{"compound": "Pt3Mg2In", "space_group": "P4/mmm", "method": "HSE12", "calculated band gap Eg [eV]": 0.00}
{"compound": "In2AlGaSe6", "space_group": "R3m", "system": "1 + 1 superlattice", "method": "LDA", "CBM effective mass [m0]": 0.10}
{"compound": "Sr2Rh", "space_group": "Fm-3m, #225", "method": "MS-B86bl", "remark": "doubtful: it includes the strain energy of another functional's geometry", "formation energy per atom [eV atom⁻¹]": 0.04}
{"compound": "Zn2SeS", "space_group": "P4/nmm", "system": "4 + 4 superlattice", "method": "GGA-PBEsol", "volume [A^3/atom]": 17.1}
{"compound": "TiV3", "space_group": "P4/nmm, #129", "method": "HSE06", "calculated band gap Eg [eV]": 0.00}
{"compound": "ordered In0.5Ga0.25Al0.25Sb", "space_group": "Cm, #8", "method": "r²SCAN", "mean Sb–neighbor distance (4 nearest neighbors) [Å]": 2.755}
{"compound": "ordered Sr0.5Ca0.5Co2Ga2", "space_group": "P2/c, #13", "system": "2:2 superlattice", "method": "WC", "calculated band gap Eg [eV]": 0.00}
{"compound": "TaMoRh2", "space_group": "P4/mmm", "system": "1 + 1 superlattice", "method": "r²SCAN", "formation energy per atom [eV atom⁻¹]": -0.32}
{"compound": "ZrTiSi2O8", "space_group": "I-4m2", "system": "1 + 1 superlattice", "method": "HSE06", "remark": "doubtful", "CBM effective mass [m0]": 3.73}
{"compound": "SrAg2Al", "space_group": "Cmcm, #63", "method": "mBEEF", "remark": "doubtful: it includes the strain energy of another functional's geometry", "formation energy per atom [eV atom⁻¹]": -0.31}
{"compound": "MgAs2", "space_group": "I4_122, #98", "method": "GGA-PBEsol", "hole conductivity effective mass (directional harmonic mean) [m0]": 0.243, "G_Hill [GPa]": 16.35, "VRH-averaged elastic modulus E [GPa]": 43.31, "single-crystal elastic constant C11 [GPa]": 46.40, "single-crystal elastic constant C12 [GPa]": 37.32, "single-crystal elastic constant C13 [GPa]": 31.54}
{"compound": "ordered CuAl0.5In0.5Br4", "space_group": "C2, #5", "system": "2:2 superlattice", "method": "HSE06", "volume [A^3/atom]": 33.6}